Simulation summary

formula  symmetry  case  theory  remark  result
rosiaite-type MnSb2O6  -  -  r2SCAN+U  -  Mn RMS displacement per axis at 0 K 0.046 Å; Sb RMS displacement per axis at 0 K 0.030 Å; O RMS displacement per axis at 0 K 0.053 Å
V2NiS4  C2/m  -  r²SCAN  -  calculated VBM–CBM gap 0.0 eV
SrP8N14  Cmcm  at a temperature of 600 K  r²SCAN  -  κ_L along a in a single 100 nm grain 9.6 W/mK; κ_L along b in a single 100 nm grain 11 W/mK; lattice thermal conductivity along the c axis within a single 100 nm grain 2.1 W/mK
CaSr2Se3  Immm  at a temperature of 300 K  r2SCAN+rVV10  -  lattice thermal conductivity along the a axis 9.4 W/mK; κ_lat (b axis) 9.9 W/mK; c-axis lattice thermal conductivity 8.4 W/mK
BiGaNi2Hf2  I-42d  holes  HSE06 + SOC  -  thermopower at 900 K for a doping level of 1e+18 cm⁻³ -84 μV K⁻¹; thermopower at 900 K for a doping level of 1e+19 cm⁻³ 55 μV K⁻¹; thermopower at 900 K for a doping level of 1e+20 cm⁻³ 301 μV K⁻¹; thermopower at 900 K for a doping level of 1e+21 cm⁻³ 138 μV K⁻¹
Ba2(H2PO3)2(C2O4)  C2/c  -  r2SCAN and r2SCAN+rVV10  -  ε_∞ 2.71; ionic dielectric constant ε_ion 3.52; n 1.65; linear birefringence 0.101; below-bandgap Fresnel reflectance 0.060; optical polarizability 21.2 Å³ per formula unit
Ca(HSeO3)2·H2O  P-1  electrons as charge carriers  r2SCAN + SOC  -  thermopower at room temperature for a doping level of 1e+18 cm⁻³ -596 μV K⁻¹; thermopower at room temperature for a doping level of 1e+19 cm⁻³ -398 μV K⁻¹; thermopower at room temperature for a doping level of 1e+20 cm⁻³ -205 μV K⁻¹; thermopower at room temperature for a doping level of 1e+21 cm⁻³ -57 μV K⁻¹
Na2BaMgP2O8  P-3  at a temperature of 300 K  r²SCAN  -  third-order anharmonic force in classically sampled thermal configurations as a percent of the harmonic force 14; percentage of the inverse lifetime of heat-carrying phonons due to four-phonon collisions 22; coherence contribution to lattice thermal conductivity in percent 21
V4Y3GdO16  C222  at a temperature of 300 K  r²SCAN  -  50% quantile of the κ_L-weighted phonon frequency distribution for a 100 nm grain size 78 1/cm; 90% quantile of the κ_L-weighted phonon frequency distribution for a 100 nm grain size 301 1/cm
Cu2Y2O2SeS  P4mm  -  r²SCAN  signs depend on the cell's orientation  e15 coefficient 0.38 C m⁻²; e31 coefficient 0.13 C m⁻²; e33 coefficient 0.21 C m⁻²
Sn2TeSe6  C2/m  -  HSE06 + SOC  -  largest principal value of the undoped σ/τ tensor at room temperature 4.6e-05 ×10¹⁸ per Ω m s; largest principal value of the undoped σ/τ tensor at 600 K 0.037 ×10¹⁸ per Ω m s; largest principal value of the undoped σ/τ tensor at 900 K 0.42 ×10¹⁸ per Ω m s; intrinsic conductivity per relaxation time σ/τ at room temperature along the second most conductive axis 3e-05 ×10¹⁸ per Ω m s; intrinsic conductivity per relaxation time σ/τ at 600 K along the second most conductive axis 0.031 ×10¹⁸ per Ω m s; intrinsic conductivity per relaxation time σ/τ at 900 K along the second most conductive axis 0.41 ×10¹⁸ per Ω m s
RuRhSr2O8  P1  -  r2SCAN and HSE06  signs depend on the cell's orientation  e31 coefficient -0.08 C m⁻²; e32 coefficient 0.06 C m⁻²; e33 coefficient -0.10 C m⁻²; e34 coefficient 0.00 C m⁻²; e35 coefficient -0.01 C m⁻²; e36 coefficient -0.09 C m⁻²
ZrHfO4  P4/nbm  holes  HSE06 + SOC  -  thermopower at 900 K for a doping level of 1e+18 cm⁻³ 918 μV K⁻¹; thermopower at 900 K for a doping level of 1e+19 cm⁻³ 720 μV K⁻¹; thermopower at 900 K for a doping level of 1e+20 cm⁻³ 522 μV K⁻¹; thermopower at 900 K for a doping level of 1e+21 cm⁻³ 323 μV K⁻¹
CaMgSe2  R-3m  -  r²SCAN  -  ⟨ħω_LO⟩ 36 meV
Mn2RbCs2F7  I4/mmm  -  r2SCAN+U  -  specific heat c_v at 298 K 0.466 J/(g K)
Hf4CaSr3O12  Pm  holes  HSE06 + SOC  -  maximum PF/τ at room temperature 20 ×10¹⁰ W/(m K² s); maximum PF/τ at 600 K 32 ×10¹⁰ W/(m K² s); maximum PF/τ at 900 K 37 ×10¹⁰ W/(m K² s)
BaMg5Si3  Cmcm  -  HSE06 + SOC  -  thermoelectric power of the undoped crystal parallel to the a axis at room temperature -203 μV K⁻¹; thermoelectric power of the undoped crystal parallel to the a axis at 600 K -154 μV K⁻¹; thermoelectric power of the undoped crystal parallel to the a axis at 900 K -124 μV K⁻¹; undoped b-axis Seebeck coefficient at room temperature 169 μV K⁻¹; undoped b-axis Seebeck coefficient at 600 K 123 μV K⁻¹; undoped b-axis Seebeck coefficient at 900 K 101 μV K⁻¹
SnCoNb half-Heusler  -  -  r²SCAN  -  position of the strongest Raman peak 210 1/cm; strongest Raman peak area as % of total spectral area 70; differential Raman cross section per unit volume of the strongest line 12000 ×10⁻⁹ per cm per sr; total Raman scattering efficiency 17000 ×10⁻⁹ per cm per sr; average high-frequency dielectric constant ε_∞ 21.96
SnHg2SiP4  I-4  -  HSE06 + SOC  -  intrinsic carrier concentration n_i at T = 900 K 1.6e+16 cm^-3
Mo3FeS4  P-1  -  r2SCAN and PBEsol+U  -  static ε_r 33
MgSb2O6  P42/mnm  holes  HSE06 + SOC  -  thermopower at 600 K for a doping level of 1e+18 cm⁻³ 639 μV K⁻¹; thermopower at 600 K for a doping level of 1e+19 cm⁻³ 442 μV K⁻¹; thermopower at 600 K for a doping level of 1e+20 cm⁻³ 249 μV K⁻¹; thermopower at 600 K for a doping level of 1e+21 cm⁻³ 92 μV K⁻¹
YbCsBr3  Pm-3m  -  r2SCAN + SOC  The undoped crystal's own electrons and holes change the coefficient by 10 μV/K or more up to 10¹⁸ per cm³ at 300 K, up to 10²⁰ at 600 K and up to 10²¹ at 900 K, and the second set's often at heavier doping and lower temperature too. Those values, of which some even have their sign reversed, hang on the gap, and on giving electrons and holes the same relaxation time. r2SCAN usually makes a gap too narrow. HSE06 gives these bands a gap of 2.36 eV; The holes are so heavy that they may hop rather than move in bands, which the calculation assumes  intrinsic conductivity per unit relaxation time (σ/τ) at room temperature 0.0021 ×10¹⁸ per Ω m s; intrinsic conductivity per unit relaxation time (σ/τ) at T = 600 K 0.40 ×10¹⁸ per Ω m s; intrinsic conductivity per unit relaxation time (σ/τ) at T = 900 K 2.4 ×10¹⁸ per Ω m s
YbHCl  P4/nmm  at a temperature of 300 K  r²SCAN  -  median free path ℓ of the phonons that carry heat 21 nm; median group velocity of heat-carrying phonons 1.9 km/s; median τ_ph (heat carriers) 11 ps
WZn2O4  C2/c  -  r2SCAN+U  -  mean onsite force constant of the zinc atoms 104 N/m; mean onsite force constant of the tungsten atoms 781 N/m; mean onsite force constant of the oxygen atoms 247 N/m